First-principles data

Q: What does r2SCAN+rVV10 give for C14H9CuN6S in Ama2?
A: The calculated E_g (direct) is 0.58 eV.

Task: estimate the r2SCAN result for Ce1 Co1 Si2 in No. 63.
Answer: formation energy -0.73 eV per atom

Task: estimate the r2SCAN+U result for Cu3 Ni4 O12 Y1 in No. 204.
Answer: real permittivity ε′ at 633 nm 2.6 and imaginary part of the relative permittivity at 633 nm 7.2

Q: What does r2SCAN give for O4 Pt1 Ru1 in No. 14?
A: The B_0 is 262 GPa.

Q: What does r2SCAN give for Co9 La1 Si4 in No. 140?
A: The ω_p is 2.25 eV, the RMS Fermi velocity is 2.53 ×10⁵ m/s, the interconnect figure of merit ρλ is 28.4 ×10⁻¹⁶ Ω m², the ω_p,min is 2.21 eV, the largest principal value of ω_p is 2.34 eV and the product of resistivity and electron mean free path along the most favourable axis is 26.2 ×10⁻¹⁶ Ω m².

Q: What does r2SCAN+rVV10 give for C5H6N3NaO7 in No. 11?
A: The B_0 is 23 GPa.

Q: What does r2SCAN give for Ni4 Rh1 Ti1 in No. 191?
A: The ε_2 at 0.5 eV excluding the intraband (Drude) term is 53, the ε_2 at 0.75 eV excluding the intraband (Drude) term is 50, the ε_2 at 1 eV excluding the intraband (Drude) term is 55, the ε_2 at 1.25 eV excluding the intraband (Drude) term is 52, the ε_2 at 1.5 eV excluding the intraband (Drude) term is 46 and the ε_2 at 2 eV excluding the intraband (Drude) term is 39.

Task: estimate the r2SCAN result for Ge3 Sr1 Ti1 in No. 194.
Answer: DOS at the Fermi level 0.45 per eV per atom

Task: estimate the r2SCAN result for B2 Rh7 Sr3 in No. 166.
Answer: shortest Rh–B bond length 2.17 Å, shortest Rh–Rh bond length 2.69 Å, shortest Sr–Rh bond length 3.12 Å and shortest Sr–Sr bond length 3.22 Å

Q: What does r2SCAN+U give for Fe1 O10 P2 V2 in No. 14?
A: The electron effective mass for density of states calculations is 12 m_0, the N_C (300 K) is 1e+21 cm^-3, the ΔE to next CB (same spin) is 0.00 eV, the hole density-of-states effective mass is 15 m_0, the N_v at 300 K is 1.5e+21 cm^-3 and the ΔE to next VB (same spin) is 0.00 eV.

Task: estimate the r2SCAN result for Ge1 P3 Y4 in No. 221.
Answer: DOS at the Fermi level 0.27 per eV per atom

Q: What does r2SCAN give for Rh5 Zr3 in No. 63?
A: The shortest Zr–Rh bond length is 2.59 Å and the shortest Rh–Rh bond length is 2.79 Å.

Q: What does r2SCAN+rVV10 give for AgBS2 in C2/c?
A: The electron effective mass for density of states calculations is 1.1 m_0, the N_C (300 K) is 2.7e+19 cm^-3, the energy separation between the two lowest conduction bands is 0.73 eV, the m_h* is 0.70 m_0, the hole density-of-states effective mass is 1.3 m_0 and the N_v at 300 K is 3.6e+19 cm^-3.

Q: What does HSE06 give for C10H11ClO2 in No. 2?
A: The calculated E_gap is 4.05 eV.

Task: estimate the r2SCAN+rVV10 result for Ga7 Se10 in No. 155.
Answer: hole effective mass in the ab plane 6.5 m_0 and effective mass of holes in the c direction 4.7 m_0

Q: What does r2SCAN+rVV10 give for Bi1 Li1 Yb1 in No. 62?
A: The DOS at the Fermi level is 0.22 per eV per atom.